First-principles data

When a sheet of 2H-SnS2 (P-3m1) (2 layers) is calculated with MACE-MPA-0+D3(BJ) (machine-learned potential), the cleavage energy is 0.33 J/m².

We ran PBE+D3(BJ) on a sheet of WSSe (P-3m1) (2 layers) and found that its cleavage energy is 0.57 J/m².